First-principles data

Compound  Symmetry  Case  Functional  Remark  Mean tensile surface stress (τ_11 + τ_22)/2 [N/m]
rubidium holmium selenide RbHoSe2  R-3m, no. 166  (10-14) slab, top layer Se, then RbHo  r2SCAN+rVV10  4f levels left out  0.5
yttrium nickel germanide YNiGe3  Cmmm, no. 65  (131) slab, top layer NiGe3, then 2 Y  r²SCAN  -  0.1
silver ruthenium oxide AgRuO4  I4_1/a, no. 88  (001) slab, top layer 2 O, then AgRu, pattern: 2 of 2 that end so  r²SCAN  -  0.7
barium platinum silicide BaPtSi  P2_13, no. 198  (100) slab, top layer Si, then Ba  r²SCAN  -  0.5
AgCrF4  P21/c  (10-1) surface, ending in F over F and AgCr  r2SCAN+U  -  0.6
Ag2SnGeS4(120) surface  Pmn2_1, no. 31  top layer Sn, then AgS2 and S  r²SCAN  -  0.4
ZrTe  P-6m2  (11-20) surface, ending in half a plane of ZrTe over ZrTe  r²SCAN  -  -0.6
LaFe4Al8  I4/mmm  (110) surface, ending in half a plane of LaFe2 over 2 Al  r²SCAN  -  1.0
Au4Ga  Cmmm  (110) surface, ending in Au over Au and Ga  r²SCAN  -  1.2
cobalt gallium germanide Co3GaGe2  P6/mmm, no. 191  (0001) slab, top layer half a plane of Ge, then Co3Ga  r²SCAN  -  2.6
tantalum sulfide Ta2S  Pbcm, no. 57  (101) slab, top layer S (out of TaS2), then Ta, Ta, half a plane of Ta2S2, Ta, TaS2, Ta, Ta, TaS (out of TaS2) and Ta  r²SCAN  -  0.9
Yb-Ga-Al compound YbGa2Al2  I4/mmm, no. 139  (103) slab, top layer Al, then Ga  r²SCAN  -  2.0
Ca2Rh3O8  C2/m  (110) surface, ending in O over O and Ca  r²SCAN  -  0.9
Mo-Ru compound MoRu3  Pmmn, no. 59  (100) slab, top layer MoRu3, then MoRu3  r²SCAN  -  2.8
lanthanum titanium oxide La5Ti5O17  Pnnm, no. 58  (100) slab, top layer O (out of 5 O), then 4 O (out of 5 O) and O  r²SCAN  -  1.9
Ho-Hg compound HoHg3  P6_3/mmc, no. 194  (10-10) slab, top layer 2 Hg, then HoHg  r²SCAN  -  1.3
NiAs-type ScTe  P63/mmc  (0001) surface, ending in half a plane of Te over Sc  r2SCAN+rVV10  -  1.3
HfSi (hafnium monosilicide)  Cmcm, no. 63  (001) slab, top layer HfSi, then HfSi  r²SCAN  -  1.7
Sc4AsTe4  C2/m  (101) surface, ending in Sc4AsTe4 over Sc4AsTe4  r2SCAN+rVV10  -  0.9
TiBO3  C2/c  (10-1) surface, ending in O over TiBO  r2SCAN+U  -  0.6
LaGa2Al2  I4/mmm  (101) surface, ending in half a plane of La over Al  r²SCAN  -  0.9
yttrium platinum boride YPt2B  P6_222, no. 180  (10-11) slab, top layer half a plane of Y, then YPt  r²SCAN  -  1.5
LaIr2Si  Cmcm  (010) surface, ending in Ir over La  r²SCAN  -  2.2
barium iridium tantalum oxide Ba4Ir3TaO12  R-3m, no. 166  (10-14) slab, top layer half a plane of Ba2O2, then Ir  r²SCAN  -  0.2
titanium phosphide Ti4P3  I-43d, no. 220  (110) slab, top layer half a plane of P, then TiP  r²SCAN  -  1.2
PbBiVO5  C2/m  (001) surface, ending in O over V  r²SCAN  -  -0.1
MnTa4S8  P63/mmc  (10-10) surface, ending in Ta over 2 S  r²SCAN  -  0.9
La-Sc-Ni-Ga compound LaScNi2Ga2  P-3m1, no. 164  (10-11) slab, top layer half a plane of Sc, then Ni  r²SCAN  -  0.3
La-Rh-Sn compound LaRh2Sn4  Pnma, no. 62  (101) slab, top layer Sn, then Sn, Sn and 2 La  r²SCAN  -  2.1
YScIr2  P4/mmm  (100) surface, ending in half a plane of YSc over 2 Ir  r²SCAN  -  3.8
In2Te  P-3m1  (0001) surface, ending in In over Te  r2SCAN+rVV10  -  0.1
strontium calcium telluride SrCaTe2  R-3m, no. 166  (21-34) slab, top layer SrCaTe2, then SrCaTe2  r2SCAN+rVV10  -  0.4